Calculations on the dissociation of an isolated SeOF$_{3}$ molecule into SeF$_{3}$ and O⁻ upon capture of a free electron with B2GP-PLYP-D3(BJ)//ωB97X-D3(BJ) (remark: not checked against measurements) yield a thermochemical threshold energy at 0 K of 1.19 eV.

With CCSD(T)//ωB97X-D3(BJ), we obtain for the gas-phase dissociative electron attachment e⁻ + ZnH(NH2) → Zn(NH2)⁻ + H (remark: not checked against measurements) a thermochemical threshold energy at 0 K of 2.27 eV.

With ωB97M-V//ωB97X-D3(BJ), we obtain for the gas-phase dissociative electron attachment e⁻ + Co(NH2)(chd) → Co(chd) + NH2⁻ (chd: 1,3-cyclohexadiene) (remark: not checked against measurements; a ground state's spin is unsure) a thermochemical threshold energy at 0 K of 2.94 eV.

With ωB97M-V//ωB97X-D3(BJ), we obtain for the appearance of Cl⁺ from gaseous SiH$_{2}$ClBr under electron impact (co-products: SiH$_{2}$Br + 2 e⁻) (remark: not checked against measurements) a thermochemical threshold energy at 0 K of 17.71 eV.

With r2SCAN-D4//ωB97X-D3(BJ), we obtain for the gas-phase ion-pair formation e⁻ + SiCl(NHMe) → SiCl⁻ + NHMe⁺ (rearranged) + e⁻ (remark: not checked against measurements) a thermochemical threshold energy at 0 K of 8.90 eV.

With ωB97M-V//ωB97X-D3(BJ), we obtain for the gas-phase electron-impact dissociative ionization TiH$_{2}$Cl$_{2}$ + e⁻ → TiH$_{2}$Cl⁺ (rearranged) + Cl + 2e⁻ (remark: not checked against measurements; unsure, as CCSD(T) disagrees) a thermochemical threshold energy at 0 K of 11.62 eV.

With ωB97M-V//ωB97X-D3(BJ), we obtain for loss of a neutral Rh atom on electron ionization of gaseous Rh(NH$_{2}$) to leave NH$_{2}$⁺ and 2 free electrons (remark: not checked against measurements; a ground state's spin is unsure; an atom's spin-orbit lowering may be too small) a thermochemical threshold energy at 0 K of 13.84 eV.

With r2SCAN-D4//ωB97X-D3(BJ), we obtain for the gas-phase dissociative ionization e⁻ + GeH2F2 → GeH2F + F⁺ + 2 e⁻ (remark: not checked against measurements) a thermochemical threshold energy at 0 K of 22.97 eV.

Calculations on the gas-phase dissociative electron attachment e⁻ + FeBr(CO)3 → Fe(CO)3⁻ + Br with PBE0-D3(BJ)//ωB97X-D3(BJ) (remark: not checked against measurements; a ground state's spin is unsure) yield a thermochemical threshold energy at 0 K of 1.42 eV.

Calculations on the dissociation of an isolated GeCl$_{2}$I$_{2}$ molecule into GeCl$_{2}$I and I⁻ upon capture of a free electron with PBE0-D3(BJ)//ωB97X-D3(BJ) (remark: not checked against measurements) yield a thermochemical threshold energy at 0 K of -0.55 eV.

Calculations on the appearance of O⁺ from gaseous FeOF under electron impact (co-products: FeF + 2 e⁻) with CCSD(T)//ωB97X-D3(BJ) (remark: not checked against measurements; a large triples correction; a ground state's spin is unsure) yield a thermochemical threshold energy at 0 K of 18.12 eV.

With B2GP-PLYP-D3(BJ)//ωB97X-D3(BJ), we obtain for the gas-phase ion-pair formation e⁻ + ZnMe(NiPr2) → ZnMe⁻ + NiPr2⁺ (rearranged) + e⁻ (remark: not checked against measurements) a thermochemical threshold energy at 0 K of 7.43 eV.

With ωB97M-V//ωB97X-D3(BJ), we obtain for the gas-phase dissociative ionization e⁻ + B(CH2Ph)Cl2 → B(CH2Ph)Cl + Cl⁺ + 2 e⁻ (remark: not checked against measurements) a thermochemical threshold energy at 0 K of 18.28 eV.

With r2SCAN-D4//ωB97X-D3(BJ), we obtain for the appearance of F⁺ from gaseous SiHFBr$_{2}$ under electron impact (co-products: SiHBr$_{2}$ + 2 e⁻) (remark: not checked against measurements) a thermochemical threshold energy at 0 K of 23.86 eV.

With PBE0-D3(BJ)//ωB97X-D3(BJ), we obtain for the gas-phase dissociative ionization e⁻ + SiH(NsBu2) → SiH + NsBu2⁺ (rearranged) + 2 e⁻ (remark: not checked against measurements) a thermochemical threshold energy at 0 K of 8.39 eV.

Calculations on the gas-phase ion-pair dissociation e⁻ + CF$_{3}$Cl → CF$_{2}$Cl⁺ + F⁻ + e⁻ with B2GP-PLYP-D3(BJ)//ωB97X-D3(BJ) (remark: not checked against measurements) yield a thermochemical threshold energy at 0 K of 10.27 eV.